AM05 run on LaH₂F [P6₃mc] (remark: doubtful: it includes the strain energy of another functional's geometry) finished: mixing enthalpy with respect to P63/mmc LaF₃ and P63/mmc LaH₃ = 35.74 meV per atom
LDA run on La₄H₃F₉ [Cm] (remark: doubtful: it includes the strain energy of another functional's geometry) finished: mixing enthalpy with respect to P63/mmc LaF₃ and P63/mmc LaH₃ = 38.65 meV per atom